Calculated properties

formula	functional	work of separation per unit area [J m-2]	minimum interfacial distance [Å]	dipole potential step across the interface [eV]
cubic GaP (110) on fergusonite NdNbO4 (010)	r2SCAN+rVV10	0.61	2.04	0.98